DFT results

crystal, symmetry, case, method, remark, lowest optical phonon at the zone centre (negative if imaginary) [cm⁻¹]
ordered Sn₀.₂₅Si₀.₇₅, P3m1, -, LDA, -, 50.07
FeCoSn₂, P2₁, -, SevenNet-l3i5 (machine-learned potential), -, 92.84
CeRu₂Si₂, I4/mmm, -1.5% biaxial strain in the (001) plane, PBE, -, 127.7
NaInF₄, R3̄m, -, PBE, doubtful, 125.6
TaRuCoNi, F4̄3m, -, PET-OMat-S (machine-learned potential), -, 147.8
NbRuCoAl, P4mm, "-2.4% biaxial strain in the (001) plane, other dimensions held", SevenNet-0 (machine-learned potential), doubtful: it relaxed to a cell whose proportions differ from the given one's by over 8%, 109.7
RuO₂, P4₂/mnm, -1% uniaxial strain along [001], PBEsol, -, 174.9
CuAlC₂O₆, R3̄, +1.5% biaxial strain in the (0001) plane, MACE-MPA-0 (machine-learned potential), -, 81.10
Hg₃Se₂Te, P3m1, -, LDA, -, 18.28
CdF₂, -, isolated sheet, RPBE, -, 243.0
Sb₂Te₃, R3̄m, +1% biaxial strain in the (0001) plane, PET-MAD-S 1.6+D3(BJ) (machine-learned potential), -, 50.38
ordered In₀.₂₅Al₀.₇₅, P6̄m2, on the lattice of CdAl3, r2SCAN, -, 50.76
NbNiSi, F4̄3m, -, revPBE, -, 248.3
Sc3CoB2C2, Imm2, -, PET-OMat-S (machine-learned potential), -, 183.2
Sr2CaMoO6, Fm-3m, -, PBE, -, -178.1
WC-type MoN, P-6m2, "+3% biaxial strain in the (0001) plane, other dimensions held", PBE, -, 397.1
RhAl2, Fm-3m, -, PBEsol, -, 254.4
L12 FePt₃, -, -, CHGNet 0.3.0 (machine-learned potential), not the ground state, 75.12
GeSnS₂Se₂, -, "isolated sheet, +1.2% biaxial strain in its plane", PET-OMAD-S (machine-learned potential), -, 73.15
AlPS₂Te₂, C2, -, PBE+D3(BJ), -, 48.40
FeSi-type RuSi, P213, -, PBEsol, -, 162.8
HgZrCO, P3m1, -, PBEsol, -, -43.37
ordered Sc₀.₅In₀.₅N, P4/mmm, -, MS2, -, 173.0
In₃GaP₂As₂, Pmm2, -, LDA, -, 52.61